With r2SCAN+D4, we obtain for Ta3Nb2O11F2 (Amm2) a magnetization M of 0.00 Bohr magnetons per atom. With r2SCAN, we obtain for Ca3Y2O6 (P-3m1) a magnetization M of 0.00 Bohr magnetons per atom. With r2SCAN, we obtain for Ba2ZrNbO6 (P-3) a magnetization M of 0.00 Bohr magnetons per atom. With HSE06, we obtain for Li2GaBS4 (Pc) a magnetization M of 0.00 Bohr magnetons per atom. With HSEsol, we obtain for wadeite-type potassium tetrasilicate a magnetization M of 0.00 Bohr magnetons per atom. With HSE06, we obtain for La11AgNb4O28 (P1) a magnetization M of 0.00 Bohr magnetons per atom. With r2SCAN, we obtain for Sc4Zr2Nb4SnC8 (P2/m) a magnetization M of 0.00 Bohr magnetons per atom. Calculations on CaInAl3Si5O16 (P-1) with r2SCAN+rVV10 yield a magnetization M of 0.00 Bohr magnetons per atom. Calculations on CaAlSiN3 (Cc) with r2SCAN yield a magnetization M of 0.00 Bohr magnetons per atom. Calculations on Re4RuC3 (P-6m2) with r2SCAN yield a magnetization M of 0.00 Bohr magnetons per atom. With r2SCAN, we obtain for Y2MgCu2 (P4/mbm) a magnetization M of 0.00 Bohr magnetons per atom. With r2SCAN, we obtain for Cs5Na24 (I-43m) a magnetization M of 0.00 Bohr magnetons per atom. Calculations on Ti7O6N2 (Fm-3m) with r2SCAN yield a magnetization M of 0.00 Bohr magnetons per atom. Calculations on LiMgZnGaTe4 (I-4) with HSE06+D3 yield a magnetization M of 0.00 Bohr magnetons per atom. Calculations on La4O4SeS2 (Amm2) with r2SCAN+rVV10 yield a magnetization M of 0.00 Bohr magnetons per atom. With r2SCAN+rVV10, we obtain for BaYb4Te5 (R-3m) a magnetization M of 0.00 Bohr magnetons per atom. With r2SCAN, we obtain for RaCu4Se3 (Cmcm) a magnetization M of 0.00 Bohr magnetons per atom. Calculations on Cr2Ta2S7 (P3) with r2SCAN yield a magnetization M of 0.18 Bohr magnetons per atom. With r2SCAN, we obtain for Zr12SnTa2W2O36 (C2) a magnetization M of 0.00 Bohr magnetons per atom. Calculations on LiSc6HfTa2C6Cl6 (C2/m) with r2SCAN yield a magnetization M of 0.00 Bohr magnetons per atom. With r2SCAN, we obtain for InNb2CS2 (R-3m) a magnetization M of 0.00 Bohr magnetons per atom. Calculations on NaCl-type rubidium bromide with r2SCAN+rVV10 yield a magnetization M of 0.00 Bohr magnetons per atom. Calculations on YAlS3 (C2/c) with r2SCAN+rVV10 yield a magnetization M of 0.00 Bohr magnetons per atom. Calculations on YAgCdF6 (P-6) with r2SCAN yield a magnetization M of 0.00 Bohr magnetons per atom.